With SevenNet-l3i5 (machine-learned potential), we obtain for the (100) orthorhombic Ti2Ni2GeSi surface (space group Pmn2_1) (7.3-Å-thick slab) a surface energy per unit area of 1.90 J m⁻². With PBE+D3, we obtain for monoclinic Cd5S3Se2 (space group Cm) (remark: doubtful: it includes the strain energy of another functional's geometry) a ΔEf of -0.66 eV/atom. With DFT-PBEsol, we obtain for neutral interstitial Y in orthorhombic LaY3N4 (space group Cmmm) (32-atom host supercell) a max. displacement of host atoms of 0.479 Å. Calculations on the (110) orthorhombic MnFeNi2 surface (space group Pmmm) (4.2-Å-thick slab) with optB88-vdW yield a DOS within ~0.2 eV of EF of 0.932 states/eV per atom, a spin polarisation near the Fermi level of -64.31 % and a maximum local spin moment of 3.874 μB. With SCAN, we obtain for the (001) ε-iron monosilicide surface (6.7-Å-thick slab) (remark: doubtful: it includes the strain energy of another functional's geometry) a surface energy per unit area of 2.84 J m⁻². Calculations on a sheet of HfTaTe4 (space group P2/m) (2 layers) with r²SCAN+D3(BJ) yield an average nearest-neighbor distance ⟨dNN⟩ of 2.819 Å, a thickness between the outermost atoms of 10.40 Å and a mean interlayer distance of 6.811 Å. Calculations on the (010) surface of SiSn (space group Imm2) (7.4 Å film, hydrogen-capped) with DFT-PBE yield an ionization potential of 4.75 eV. Calculations on neutral Te on the Se site (site 3 of 3) in trigonal Hf4Se3Te5 (space group P3m1) (vs. pure elements, 36 atoms/cell) with DFT (LDA) (remark: doubtful: it includes the strain energy of another functional's geometry) yield a defect formation enthalpy ΔHf of 0.81 eV. With vdW-DF-C09, we obtain for monoclinic BiVS2Se2 (space group Pm) (remark: doubtful) a DOS within ~0.2 eV of EF of 0.207 states/eV per atom. Calculations on the (110) zinc-blende gallium bismuthide surface (11.4-Å-thick slab) with DFT-PBE yield a surface energy per unit area of 0.33 J m⁻². Calculations on the (110) CsCl-type MgSc surface (5.0-Å-thick slab) with WC (remark: doubtful: it includes the strain energy of another functional's geometry) yield a surface energy per unit area of 1.04 J m⁻². Calculations on a neutral Mg vacancy in B4 magnesia (36-atom host supercell) with mBJ yield a total spin moment ms of the cell of 2 μB and a maximum local spin moment of 0.647 μB. Calculations on rock-salt manganese monoxide with DFT-PBEsol (remark: not the ground state) yield a calculated band-gap energy of 0.00 eV. Experiment gives it a band gap of 3.6 eV (298 K). Calculations on zinc-blende cadmium selenide with SevenNet-l3i5 (machine-learned potential) yield a longitudinal wave velocity of the polycrystalline aggregate of 3.443 km/s, a polycrystalline transverse sound velocity of 1.609 km/s and a Debye temperature derived from elastic moduli of 173.7 K. In the lab, CdSe (P63mc) shows a longitudinal speed of sound of 3.86 km/s (single crystal, 300 K, piezoelectrically active mode), a transverse speed of sound of 1.54 km/s (300 K) and a Debye temperature of 180 K. With DFT-PBEsol, we obtain for monoclinic Cd2ZnS3 (space group C2) an ω_max(Γ) of the simulation cell of 311.4 1/cm. With DFT-PBE, we obtain for orthorhombic InSe (indium monoselenide) (space group Pnnm) (remark: doubtful: it includes the strain energy of another functional's geometry) a ΔEf of -0.49 eV/atom. In experiments on InSe (rhombohedral, R3m), the formation enthalpy is -118 kJ/mol (298 K).